First-principles data

Compound & Symmetry & System & Method & Remark & Result \\
\hline
TaPd$_{2}$Cu & I4/mmm, #139 & neutral antisite copper on the palladium sublattice ($\mathrm{Cu_{Pd}}$), supercell of 32 atoms & HSE06 & - & density of states within about 0.4 eV of the Fermi level 0.447 states/eV per atom \\
ordered PbS$_{0.5}$Se$_{0.5}$(110) surface & I4$_{1}$/amd, #141 & 4.2 Å slab & PBEsol & - & electron affinity 3.19 eV \\
MgZrRuRh & P4mm, #99 & neutral antisite ruthenium on the magnesium sublattice ($\mathrm{Ru_{Mg}}$), supercell of 32 atoms & HSE06 & - & density of states within about 0.4 eV of the Fermi level 0.333 states/eV per atom \\
KHfBr$_{2}$Cl & Cmcm, #63 & - & r2SCAN & - & density of states within about 0.4 eV of the Fermi level 0.361 states/eV per atom \\
HfTa$_{2}$NbN$_{4}$(11-20) surface & P3m1, #156 & 4.5 Å slab & r2SCAN+SOC & - & work function 4.02 eV \\
La3Co & Pnma & (001) surface, 13.0 Å film & r2SCAN+rVV10 & - & density of states within about 0.2 eV of the Fermi level 1.132 states/eV per atom \\
U$_{2}$Co$_{3}$Si & P6$_{3}$/mmc, #194 & - & PBEsol+SOC & - & net moment 0.05 μB/atom \\
Ti4Zn & I4/mmm & neutral Ti-on-Zn antisite, 25-atom cell & WC & - & density of states within about 0.4 eV of the Fermi level 1.383 states/eV per atom \\
MgLaCoAl$_{2}$ & P4/mmm, #123 & - & HSE12s & - & density of states within about 0.4 eV of the Fermi level 0.286 states/eV per atom \\
RbK2TlCl4 & P2/m & Br substituting for Cl (next to 3 K, 1 Rb and 2 Tl), 1 in 16 & LDA & doubtful: it includes the strain energy of another functional's geometry & substitution energy 0.21 eV \\
MoInO$_{4}$(010) surface & Cmmm, #65 & 13.6 Å slab & rVV10 & - & largest spin moment on one atom 0.908 μB \\
Mg2Rh3Ge2 & R-3m & - & PBEsol & without LO-TO splitting & top optical phonon 305 cm-1 \\
Zr$_{5}$Sb$_{4}$ & P6$_{3}$/mcm, #193 & bismuth at the antimony position ($\mathrm{Bi_{Sb}}$) (8-fold site), 1 in every 16 substituted & vdW-DF2 & doubtful: it includes the strain energy of another functional's geometry & substitution energy 0.88 eV \\
SrAu$_{6}$Ga$_{4}$ & P-6m2, #187 & cadmium at the gallium position ($\mathrm{Cd_{Ga}}$) (9-fold site), 1 in every 12 substituted & r2SCAN & - & substitution energy 0.17 eV \\
BiP & P2/m, #10 & neutral vacancy on the phosphorus sublattice ($\mathrm{V_{P}}$), supercell of 32 atoms & r2SCAN & - & largest shift of a host atom 0.684 Å \\
BaAg$_{2}$Al & P6$_{3}$/mmc, #194 & indium at the silver position ($\mathrm{In_{Ag}}$), 1 in every 16 substituted & PBEsol & - & density of states within about 0.4 eV of the Fermi level 0.567 states/eV per atom \\